Simulation summary

With r²SCAN, we obtain for Co in P63/mmc (in hydrostatic tension) a hydrostatic stress σh (tension positive) at 0.8% average linear strain of 5.12 GPa, a hydrostatic stress σh (tension positive) at 2% average linear strain of 11.8 GPa, a hydrostatic stress σh (tension positive) at 4% average linear strain of 20.2 GPa and a hydrostatic stress σh (tension positive) at 6% average linear strain of 26.3 GPa.